Calculations on Pd2In3 (P-3m1) with r2SCAN with the coupling to phonons yield an electronic specific heat coefficient γ calculated with r2SCAN of 3.92 mJ/(mol K²).